| formula | space group | method | resistivity at 300 K [μΩ cm] |
|---|---|---|---|
| Y₂La₃Mg | P4/mmm, No. 123 | DFT-PBEsol | 80 |